Formula & Symmetry & Functional & Formation energy [eV per atom] \\
\hline
CuP₃Si₂ & #44 & mBEEF & -0.24 \\